First-principles data

When the gas-phase dissociation GeH3(iBu) → GeH2(iBu) + H is calculated with r2SCAN-D4//ωB97X-D3(BJ) (remark: not checked against measurements), the bond dissociation energy at 0 K is 3.45 eV.

When the gas-phase dissociation InH2(SiMe3) → InH(SiMe3) + H is calculated with ωB97M-V//ωB97X-D3(BJ) (remark: not checked against measurements), the bond dissociation energy at 0 K is 2.99 eV.

When gas-phase IF2 fragmenting into IF and atomic fluorine is calculated with B2GP-PLYP-D3(BJ)//ωB97X-D3(BJ) (remark: not checked against measurements), the bond dissociation energy at 0 K is 2.06 eV.

When gas-phase H3PO4 fragmenting into HOPO2OH and atomic hydrogen (parent molecule: phosphoric acid) is calculated with r2SCAN-D4//ωB97X-D3(BJ) (remark: not checked against measurements), the bond dissociation energy at 0 K is 4.40 eV.

We ran PBE0-D3(BJ)//ωB97X-D3(BJ) on the gas-phase dissociation SnHEt → SnEt + H (remark: not checked against measurements) and found that its bond dissociation energy at 0 K is 2.51 eV.

When the gas-phase dissociation cyclohexene → C6H9 (SMILES [CH]1C=CCCC1) + H is calculated with CCSD(T)//ωB97X-D3(BJ) (remark: not checked against measurements), the bond dissociation energy at 0 K is 3.57 eV.

We ran PBE0-D3(BJ)//ωB97X-D3(BJ) on the gas-phase dissociation AlH(NMe2)2 → AlH(NMe2) + NMe2 (remark: not checked against measurements) and found that its bond dissociation energy at 0 K is 3.68 eV.

We ran B2GP-PLYP-D3(BJ)//ωB97X-D3(BJ) on the gas-phase dissociation SiF3(OH) → SiF3 + OH (remark: not checked against measurements) and found that its bond dissociation energy at 0 K is 5.88 eV.